Computed values

GaY$_8$Te$_4$S$_3$ (R-3m, #166), phosphorus at the tellurium position (PTe) (site 1 of 2), substituted fraction x = 1/8 | PET-MAD-S 1.6 (machine-learned potential) | substitution energy: -0.27 eV
1T-platinum ditelluride, germanium at the platinum position (GePt), substituted fraction x = 1/9 | rev-vdW-DF2 (remark: doubtful: it includes the strain energy of another functional's geometry) | substitution energy: 0.81 eV
ScFeSi (P4/nmm), Os substituting for Fe, 1 in 8 | DFT-r2SCAN | substitution energy: -0.41 eV
Al$_2$Pt$_3$Zr (P6$_3$/mmc, #194), silicon at the aluminum position (SiAl), substituted fraction x = 1/12 | DFT (LDA) (remark: doubtful: it includes the strain energy of another functional's geometry) | substitution energy: 0.74 eV
Sn$_2$CaO$_4$ (Imma, #74), germanium at the tin position (GeSn) (6-fold site), substituted fraction x = 1/8 | DFT-r2SCAN | substitution energy: 0.22 eV
Zn$_2$Pt$_3$Mg$_3$ (P6$_3$/mcm, #193), aluminum at the zinc position (AlZn), substituted fraction x = 1/8 | DFT-PBEsol (remark: doubtful) | substitution energy: -0.76 eV
monoclinic digallium trisulfide (Cc, #9), lithium at the gallium position (LiGa) (site 1 of 2), substituted fraction x = 1/24 | DFT-r2SCAN | substitution energy: 1.34 eV
Ga$_3$Ti$_7$Hf$_3$Sb$_3$ (P-62m, #189), indium at the antimony position (InSb), substituted fraction x = 1/6 | MACE-MPA-0 (machine-learned potential) | substitution energy: 1.41 eV
Sb$_4$Te$_3$ (R-3m, #166), gallium at the antimony position (GaSb) (6-fold site), substituted fraction x = 1/16 | PET-OMat-S (machine-learned potential) | substitution energy: -0.39 eV
Cu$_5$CoY$_6$ (C2/m, #12), gold at the copper position (AuCu) (site 2 of 3), substituted fraction x = 1/10 | AM05 (remark: doubtful: it includes the strain energy of another functional's geometry) | substitution energy: -1.20 eV
Cd$_2$GeAs$_4$ (Pnma, #62), hafnium at the cadmium position (HfCd), substituted fraction x = 1/8 | PET-OMAD-S (machine-learned potential) | substitution energy: -0.11 eV
ScLuLa$_4$O$_9$ (Cm, #8), chlorine at the oxygen position (ClO) (site 1 of 9), substituted fraction x = 1/18 | MACE-MPA-0 (machine-learned potential) | substitution energy: 1.80 eV